* adsorbate-free Ir(111), surface Ir atom (bonded to 9 Ir, and to C of the adsorbate; 0.1 Å above the adsorbate-free surface's top heavy atom; one of 2 alike) beside reacted CH2 (split into CH (on Ir) and H (on Ir)), adsorbed at a surface density of 0.98 × 10¹⁴ per cm²: r2SCAN+rVV10 (remark: other products may be lower) shortest Ir-Ir bond distance 2.66 Å, max. Ir-Ir bond distance 2.80 Å, surface–adsorbate Ir–C bond length 2.00 Å